DFT results

Formula; Space group; System; Functional; Remark; Result; measured
PbO; -; nanosheet; PBEsol; -; hole mass (harmonic mean over directions) 1.485 m_e; -
Mg3Zn3S5Te; #156; -; r²SCAN; -; hole mass (harmonic mean over directions) 0.331 m_e; -
SrPbAsBr; Pmm2; -; GLLB-SC; -; hole mass (harmonic mean over directions) 0.957 m_e; -
Cs2MnNiI6; #164; -1.2% uniaxial strain along [1-100]; PBE; doubtful; hole mass (harmonic mean over directions) 2.273 m_e; -
fluorite TiO2; Fm-3m; -; PBEsol; -; hole mass (harmonic mean over directions) 0.564 m_e; TiO2 (anatase, I41/amd): hole mass = 0.8 m_e
Ga6AlP3As4; #160; +3% uniaxial strain along [11-20]; AM05; -; hole mass (harmonic mean over directions) 0.162 m_e; -
Ge3Si3N8; #5; +2.4% uniaxial strain along [001]; LDA; doubtful; hole mass (harmonic mean over directions) 1.361 m_e; -
Cu2Se; Pn-3m; -; r²SCAN; doubtful; hole mass (harmonic mean over directions) 0.773 m_e; Cu2Se (α, Fm-3m): hole mass = 0.5 m_e
HgCl; #139; -; LDA (VWN); -; hole mass (harmonic mean over directions) 1.191 m_e; -
ScGa2In3N6; #12; -; LDA; -; hole mass (harmonic mean over directions) 0.593 m_e; -
GaAl3B4N8; Pmm2; -; LDA; doubtful; hole mass (harmonic mean over directions) 0.822 m_e; -
CaO2; #139; -; vdW-DF-cx; doubtful; hole mass (harmonic mean over directions) 1.808 m_e; -
AgBP2S6; -; nanosheet; PBE; -; hole mass (harmonic mean over directions) 0.839 m_e; -
Al2AsSb; #115; -3% uniaxial strain along [100]; PBEsol; -; "hole mass (harmonic mean over directions) 0.185 m_e; energy relative to the unstrained cell 7.027 meV/atom; uniaxial stress, positive in tension -2.875 GPa"; -
Zr3HfO8; Amm2; -; PBEsol; doubtful; hole mass (harmonic mean over directions) 1.701 m_e; -
Sc2AlInN4; #5; -; PBEsol; -; "hole mass (harmonic mean over directions) 0.446 m_e; energy relative to the Pmm2 order -10.16 meV/atom"; -
ScIn2BN4; #156; -; LDA; -; hole mass (harmonic mean over directions) 0.709 m_e; -
hexagonal Li3Sb; #194; -; r²SCAN; -; hole mass (harmonic mean over directions) 0.474 m_e; -
BaSr2Ti3O9; #164; -; LDA+U; doubtful; hole mass (harmonic mean over directions) 1.087 m_e; -
t-ZrO2; -; at 5 GPa; PBEsol; doubtful; hole mass (harmonic mean over directions) 1.150 m_e; -
YLuO3; #11; -; r²SCAN; -; hole mass (harmonic mean over directions) 0.887 m_e; -
Sr2HfTiO6; #127; -; PBEsol; doubtful; hole mass (harmonic mean over directions) 1.737 m_e; -
Sr2Ta2O7; #227; -; mBJ; -; hole mass (harmonic mean over directions) 1.752 m_e; -
Ba3In2O5F2; #139; -; PBEsol; -; hole mass (harmonic mean over directions) 0.773 m_e; -